Compound  Space group  System  Method  Result  experimental value
PdCuO2  R-3m  -  PET-OMat-S (machine-learned potential)  shear modulus (VRH average) 39.50 GPa; Young's modulus (Voigt–Reuss–Hill average) 109.0 GPa; C11 168.2 GPa; C12 111.9 GPa; C13 118.1 GPa; C33 448.4 GPa  -
Hf2MnFeIr2Al2  P-4m2  -  PBEsol  shear modulus (VRH average) 99.31 GPa; Young's modulus (Voigt–Reuss–Hill average) 257.5 GPa; C11 351.6 GPa; C12 126.2 GPa; C13 153.8 GPa; C33 328.7 GPa  -
SbSeBr  P6₃mc  -  rev-vdW-DF2  shear modulus (VRH average) 13.46 GPa; Young's modulus (Voigt–Reuss–Hill average) 34.13 GPa; C11 56.02 GPa; C12 21.90 GPa; C13 12.68 GPa  -
TaRh  Pmma  -  PET-OMAD-S (machine-learned potential)  shear modulus (VRH average) 76.56 GPa; Young's modulus (Voigt–Reuss–Hill average) 207.5 GPa; max. Γ phonon freq. (computed cell) 212.1 cm^-1; Poisson's ratio (Voigt–Reuss–Hill average) 0.355; aggregate compressional wave velocity VP 4.714 km/s; transverse sound velocity vt of the polycrystalline aggregate 2.235 km/s  -
SnSe  R-3m  -  rVV10  shear modulus (VRH average) 16.25 GPa; Young's modulus (Voigt–Reuss–Hill average) 40.90 GPa; C11 72.81 GPa; C12 25.49 GPa; C13 17.21 GPa; C33 26.02 GPa  SnSe (α, Pnma): shear modulus = 16 GPa, Young's modulus = 39 GPa
Sr2CdO2I2  C2/m  on the lattice of Sr2ZnO2I2  PBEsol  shear modulus (VRH average) 18.36 GPa; Young's modulus (Voigt–Reuss–Hill average) 48.41 GPa; Poisson's ratio (Voigt–Reuss–Hill average) 0.318; aggregate compressional wave velocity VP 3.487 km/s; transverse sound velocity vt of the polycrystalline aggregate 1.801 km/s  -
CsPdO6Br  P312  on the lattice of CsPdO6I  r²SCAN  shear modulus (VRH average) 24.57 GPa; Young's modulus (Voigt–Reuss–Hill average) 61.94 GPa; C11 130.7 GPa; C12 45.94 GPa; C13 10.47 GPa  -
Ti₂Ru₂CoCuAl₂  I-4  -  MACE-MPA-0 (machine-learned potential)  shear modulus (VRH average) 89.29 GPa; Young's modulus (Voigt–Reuss–Hill average) 231.5 GPa; max. Γ phonon freq. (computed cell) 361.6 cm^-1; relative energy taking the P-4m2 atomic ordering with 100% unlike-species pairs as zero -8.930 meV/atom; Poisson's ratio (Voigt–Reuss–Hill average) 0.296; aggregate compressional wave velocity VP 6.540 km/s  -